formula, symmetry, case, method, remark, result, measured
tetragonal NaBiSO, #109, -, HSE06@PBE, -, calculated band gap 0.85 eV, -
L12 Ag3In, -, "substitutional copper on the silver site, substituted fraction x = 1/24", PBEsol, doubtful, density of states within about 0.4 eV of the Fermi level 0.313 states/eV per atom, -
W3Mo2, Fmmm, "(010) surface, 6.7 Å film", optB88-vdW, -, work function 4.95 eV, -
La8O4Se3S5, P1, -, MACE-MPA-0 (machine-learned potential), -, bulk modulus 70 GPa, -
trigonal WNbS2Se2, #156, -, PBE+D3(BJ), -, density of states within about 0.4 eV of the Fermi level 0.382 states/eV per atom, -
Nb2AsP, Pc, "(010) surface, 4.8 Å film", PBE, -, mean distance to the nearest neighbour 2.534 Å; distance between the film's outermost nuclei 4.094 Å; shortest distance between two atoms 2.451 Å, -
Cu2ZnGeSe4, I-4, "neutral Se interstitial, 32-atom cell, from the pure elements", AM05, doubtful: it includes the strain energy of another functional's geometry, formation energy 2.71 eV, -
trigonal SrInCdSb2, #156, "substitutional tin on the antimony site (next to 1 Cd and 3 In), dopant: Sn, 16.7%", PBEsol, -, density of states within about 0.4 eV of the Fermi level 0.273 states/eV per atom, -
TaV, Cmmm, "(100) surface, 9.7 Å film", PBEsol, -, density of states within about 0.2 eV of the Fermi level 1.078 states/eV per atom, -
(0001)-oriented rhombohedral boron subphosphide surface, #166, 7.9 Å thin film, SCAN, doubtful: it includes the strain energy of another functional's geometry, surface energy 3.10 J/m2, -
(110)-oriented chalcopyrite cadmium tin arsenide surface, -, 4.3 Å thin film, PBE, -, ionization potential 5.34 eV, -
Li2GeO3, Cmc21, "(100) surface, 9.6 Å film", PBE+D3, -, ionization potential 6.32 eV, -
pyrite-type PtSb2, Pa-3, "neutral Pt vacancy, 24-atom cell, Pt-rich", r²SCAN, -, formation energy 3.74 eV, -
rock-salt RbCl, Fm-3m, -, PBE+D3, -, electron effective mass 0.44 m_e, "electron mass 1.038 m_e (polaron mass, low temperature, cyclotron resonance)"
wurtzite cadmium sulphide, -, -, PBEsol, -, lattice constant a 4.130 Å; lattice constant c 6.721 Å, "a = 4.135, c = 6.749 Å (wurtzite, 298 K)"
orthorhombic antimony triselenide, #62, "2D sheet, N = 3 layers", HSE06@PBE, -, calculated smallest direct gap 1.349 eV, bulk Sb2Se3 (Pnma): smallest direct gap 1.22 eV